{"formula": "CaZn₂As₂", "sg": "P3̄m1, No. 164", "case": "cell parameters taken from CaCd₂As₂", "xc": "PBEsol", "lowest q = 0 optical phonon frequency ν_opt (minus sign if imaginary) [1/cm]": 56.41}
{"formula": "CdZn₂STe₂", "sg": "I4̄m2, No. 119", "case": "uniaxial [001] strain of -1.5%", "xc": "PBEsol", "lowest q = 0 optical phonon frequency ν_opt (minus sign if imaginary) [1/cm]": 37.06}
{"formula": "Be₂Cd₂Se₃S", "sg": "Cm, No. 8", "xc": "PET-MAD-S 1.6+D3(BJ) (machine-learned potential)", "lowest q = 0 optical phonon frequency ν_opt (minus sign if imaginary) [1/cm]": 40.40}
{"formula": "Sn₂Cd₃SSe₄", "sg": "Imm2, No. 44", "xc": "r2SCAN", "lowest q = 0 optical phonon frequency ν_opt (minus sign if imaginary) [1/cm]": 16.62, "mean high-frequency relative permittivity": 6.021, "mean long-wavelength refractive index": 2.454}
{"formula": "In₃Al₅P₆Sb₂", "sg": "R3m, No. 160", "xc": "r2SCAN", "lowest q = 0 optical phonon frequency ν_opt (minus sign if imaginary) [1/cm]": 27.06}
{"formula": "ZrSc₇Sn₄", "sg": "I4̄2m, No. 121", "xc": "PET-OMat-S (machine-learned potential)", "lowest q = 0 optical phonon frequency ν_opt (minus sign if imaginary) [1/cm]": 77.71}
{"formula": "Cd₄SnTe₅", "sg": "Immm, No. 71", "xc": "PET-OMAD-S (machine-learned potential)", "lowest q = 0 optical phonon frequency ν_opt (minus sign if imaginary) [1/cm]": 33.35}
{"formula": "ordered Mo₀.₂₅W₀.₇₅O₃", "sg": "Pm, No. 6", "case": "under biaxial strain of +1.6% in the (001) plane, other dimensions fixed", "xc": "PET-MAD-S 1.6 (machine-learned potential)", "lowest q = 0 optical phonon frequency ν_opt (minus sign if imaginary) [1/cm]": -180.1}
{"formula": "BaSrBeAs₂", "sg": "Cmc2₁, No. 36", "xc": "PET-OMAD-S (machine-learned potential)", "lowest q = 0 optical phonon frequency ν_opt (minus sign if imaginary) [1/cm]": 52.45}
{"formula": "CaMgBiH", "sg": "P4/nmm", "xc": "PBEsol", "lowest q = 0 optical phonon frequency ν_opt (minus sign if imaginary) [1/cm]": 64.50}
{"formula": "Y₂Fe₄Si₃Ge", "sg": "Amm2, No. 38", "case": "ε_biax = -2.4% in the (001) plane", "xc": "PBEsol", "lowest q = 0 optical phonon frequency ν_opt (minus sign if imaginary) [1/cm]": 97.27}
{"formula": "L12 TiPd₃", "case": "ε_biax = -0.75% in the (111) plane", "xc": "SevenNet-l3i5 (machine-learned potential)", "lowest q = 0 optical phonon frequency ν_opt (minus sign if imaginary) [1/cm]": 40.59}
{"formula": "Cu2HfS3", "sg": "P21/m", "xc": "PBEsol", "lowest q = 0 optical phonon frequency ν_opt (minus sign if imaginary) [1/cm]": 54.60, "mean phonon thermal conductivity κph at a temperature of 300 K [W/m-K]": 1.566, "direction-averaged lattice contribution to the thermal conductivity at room temperature with every element isotopically pure [W/m-K]": 1.570}
{"formula": "B₄PAsSb₂", "sg": "Pmm2, No. 25", "xc": "r2SCAN", "lowest q = 0 optical phonon frequency ν_opt (minus sign if imaginary) [1/cm]": 114.1}
{"formula": "MgCd₂PbSSe₃", "sg": "Pm, No. 6", "case": "cell parameters taken from MgCd₂HgSSe₃", "xc": "r2SCAN", "lowest q = 0 optical phonon frequency ν_opt (minus sign if imaginary) [1/cm]": 14.90}
{"formula": "zinc-blende CdSe", "sg": "F4̄3m, No. 216", "case": "ε_biax = -2% in the (110) plane", "xc": "HSE06", "lowest q = 0 optical phonon frequency ν_opt (minus sign if imaginary) [1/cm]": 166.7}